Calculated properties

At the r2SCAN level, the (010) HfTi3N surface (No. 31) (Hf termination above Ti) shows an outer atoms move out from slab middle (Hf) of -0.04 Å.
At the r2SCAN+rVV10 level, the (110) ordered MgSe0.75S0.25 surface (No. 31) (MgSe termination above MgSe and MgSe) shows an outer atoms move out from slab middle (Mg) of -0.43 Å and an outer atoms move out from slab middle (Se) of 0.12 Å.
According to r2SCAN, the (101) surface of SrPd2GaAl (P4/nmm) (ending in half a plane of Sr over PdGa) has an outer atoms move out from slab middle (Sr) of -0.18 Å.
According to r2SCAN, the (103) Ba2SrO3 surface (No. 71) (O termination above Ba2SrO) has an outer atoms move out from slab middle (O) of -0.20 Å.
At the r2SCAN level, the (100) Cs3TbF6 surface (No. 225) (a half layer of Cs termination above F) shows an outer atoms move out from slab middle (Cs) of -0.82 Å.
According to r2SCAN+rVV10, the (110) MgHg2Te3 surface (No. 36) (MgHgTe2 termination above Hg2Te2) has an outer atoms move out from slab middle (Te) of 0.22 Å, an outer atoms move out from slab middle (Mg) of -0.64 Å and an outer atoms move out from slab middle (Hg) of -0.59 Å.
At the r2SCAN level, the (010) Ga4GeS7 surface (No. 7) (GaS termination above Ge) shows an outer atoms move out from slab middle (Ga) of -1.92 Å and an outer atoms move out from slab middle (S) of -0.09 Å.
At the r2SCAN level, the (001) Al2GeSe surface (No. 122) (a half layer of Al termination above GeSe) shows an outer atoms move out from slab middle (Al) of -1.83 Å.
According to r2SCAN, the (102) surface of ZrCuSiAs-type LaZnAsO (P4/nmm) (ending in ZnO over As) has an outer atoms move out from slab middle (O) of -0.09 Å and an outer atoms move out from slab middle (Zn) of -0.32 Å.
According to r2SCAN, the (010) surface of ZnBe2Se3 (Cc) (ending in ZnBeSe over Se) has an outer atoms move out from slab middle (Zn) of -0.42 Å, an outer atoms move out from slab middle (Be) of -0.48 Å and an outer atoms move out from slab middle (Se) of 0.10 Å.
According to r2SCAN, the (001) Nb2O3 surface (No. 15) (Nb termination above 3 O) has an outer atoms move out from slab middle (Nb) of -0.43 Å.
At the r2SCAN+rVV10 level, the (10-1) surface of C5H3ClCuNS (P21/c) (ending in H over SCl, H and C) shows an outer atoms move out from slab middle (H) of 0.15 Å.
According to r2SCAN+rVV10, the (11-20) K6MnS4 surface (No. 186) (K termination above KS) has an outer atoms move out from slab middle (K) of -0.05 Å.
At the r2SCAN+rVV10 level, the (11-20) ordered GeTe0.875Se0.125 surface (No. 160) (a half layer of Ge2Te4 termination above Ge) shows an outer atoms move out from slab middle (Ge) of -0.29 Å and an outer atoms move out from slab middle (Te) of 0.00 Å.
According to r2SCAN+rVV10, the (011) BaSbSe2F surface (No. 2) (Ba termination above Se) has an outer atoms move out from slab middle (Ba) of -0.32 Å.
At the r2SCAN level, the (110) orthorhombic AgGaS2 surface (AgS termination above Ag) shows an outer atoms move out from slab middle (S) of 0.19 Å and an outer atoms move out from slab middle (Ag) of -0.50 Å.
At the r2SCAN+U level, the (21-30) hexagonal perovskite RbNiCl3 surface (Cl termination above Cl, Rb and Cl) shows an outer atoms move out from slab middle (Cl) of -0.08 Å.
At the r2SCAN level, the (101) ZnBeO2 surface (No. 122) (a half layer of O termination above Zn) shows an outer atoms move out from slab middle (O) of -0.03 Å.
According to r2SCAN, the (100) Si2(CN2)N2 surface (No. 41) (N termination above Si) has an outer atoms move out from slab middle (N) of -0.08 Å.
According to r2SCAN, the (001) surface of Sc2PdCu (P4/mmm) (ending in half a plane of Pd over Sc) has an outer atoms move out from slab middle (Pd) of -0.33 Å.
At the r2SCAN level, the (110) Ca3BN3 surface (No. 123) (Ca3BN3 termination above Ca3BN3) shows an outer atoms move out from slab middle (B) of 0.00 Å and an outer atoms move out from slab middle (N) of -0.06 Å.
At the r2SCAN level, the (010) surface of PtSnSe (Pca21) (ending in Se over Pt) shows an outer atoms move out from slab middle (Se) of -0.03 Å.
At the r2SCAN+rVV10 level, the (101) surface of Cs3SmP2S8 (P21/c) (ending in Cs (out of CsS) over half a plane of S, S, S (out of CsS), CsS, 2 P (out of CsP2S), CsS (out of CsP2S), Sm, 2 S, Cs (out of CsS), 2 S, half a plane of S, S, S (out of CsS) and 2 S) shows an outer atoms move out from slab middle (Cs) of -0.30 Å.
According to r2SCAN, the (001) ErPtZn surface (No. 62) (Er termination above Pt) has an outer atoms move out from slab middle (Er) of -0.14 Å.